Compound, Symmetry, System, Theory, Lowest zone-centre optic mode frequency (negative when imaginary) [cm-1], Mean electronic dielectric constant ε∞, "n_avg (long-wavelength limit, mean over directions)"
ordered Sn0.5Ge0.25Si0.25O2, "Cmmm, #65", +1.2% [001] uniaxial strain, PBEsol, 119.6, 4.413, 2.101